First-principles data

| compound | space group | case | functional | remark | result |
|---|---|---|---|---|---|
| tungsten triselenide | Cmcm, #63 | - | BEEF-vdW | - | formation enthalpy 0.07 eV per atom |
| Nb3Si2 | P4/mbm, #127 | rhenium substitutional on silicon (Re_Si), 1-in-12 replacement | PBEsol | - | energy of substitution 2.59 eV |
| SrNiSnGe2 | I4mm, #107 | neutral strontium vacancy (V_Sr), 25-atom supercell | HSE06 | - | electronic density of states near the Fermi level (within about 0.4 eV) 0.325 states/eV per atom |
| Mn2CoNi | I-4m2, #119 | - | PET-OMat-S (machine-learned potential) | without LO-TO splitting | top zone-centre optical mode 251 cm^-1 |
| zirconium tetrafluoride | Ccce, #68 | 2D sheet, 3-layer | EV93 | - | calculated band gap 5.78 eV |
| La3SbO3 | C2/m, #12 | germanium substitutional on antimony (Ge_Sb), Ge doping level: 16.7% | r2SCAN | - | length of lattice vector a 13.98 Å; b lattice parameter 4.064 Å; c lattice constant 12.45 Å; average of the 21 shortest interatomic distances from the doping site 3.794 Å; relative change in volume per atom -0.324 % |
| MgZrRh(001) surface | Pnma, #62 | film thickness 16.3 Å | r2SCAN+rVV10 | doubtful: it includes the strain energy of another functional's geometry | surface energy per unit area 2.13 J/m² |
| MgHf2C(11-20) surface | R3m, #160 | film thickness 8.1 Å | r2SCAN | - | mean distance to the closest neighbouring atom 2.389 Å; film thickness (nucleus to nucleus) 6.517 Å; minimum atomic pair distance r_min 2.096 Å |
| TiNb3C3 | R3m, #160 | - | r2SCAN | - | formation enthalpy -0.71 eV per atom |
| CsLiZrF6 | P312, #149 | neutral helium interstitial (He_i), pure-element reservoirs, 27-atom supercell | SevenNet-0 (machine-learned potential) | - | formation energy 0.17 eV |
| OsBiSe | P21/c, #14 | - | SevenNet-l3i5 (machine-learned potential) | - | cell volume per atom 21.8 Å³/atom |
| KGeTe<sub>3</sub> | No. 2 | Rb-for-K substitution, 1 out of 6 | HSE06 | doubtful: it includes the strain energy of another functional's geometry | energy of substitution -0.07 eV |
| Ba8Au2P(100) surface | C2/m, #12 | film thickness 13.2 Å | PBEsol | - | mean distance to the closest neighbouring atom 3.123 Å; film thickness (nucleus to nucleus) 10.71 Å; minimum atomic pair distance r_min 2.976 Å |
| ordered InGaTe1.5S1.5 | Cm, #8 | - | LDA | - | median optical transition energy E_med 3.744 eV |
| lithium hexatitanate | C2/m, #12 | nitrogen substitutional on oxygen (N_O) (site 2 of 7), N doping level: 3.85% | HSE06 | - | calculated E_gap (HOMO-LUMO) 2.118 eV; cell spin magnetic moment 1 μ_B; largest on-site spin moment 0.579 μ_B |
| La2PbSnO6 | R3 | - | PBEsol | - | elastic constant C33 80.74 GPa; elastic constant C44 39.38 GPa; ν (Hill average) 0.341; longitudinal acoustic velocity (polycrystalline average) 4.444 km/s; shear sound speed (polycrystalline) 2.183 km/s; ΘD (elastic) 289.5 K |